Simulation summary

MoO₂I₂ + SiF₂ → MoO₂(SiF₂I)I (insertion, gas phase)
functional: ωB97X-D3(BJ)
remark: a species has a lower, rearranged form
separation in the product of the molybdenum and iodine atoms whose bond was cleaved: 3.91 Å
Mayer bond order of the broken Mo-I bond in the product: 0.09
interatomic distance R(Mo-Si) of the newly created bond in the product: 2.54 Å
product Mayer bond order for the newly created Mo–Si bond: 0.89
interatomic distance R(Si-I) of the newly created bond in the product: 2.40 Å
product Mayer bond order for the newly created Si–I bond: 1.19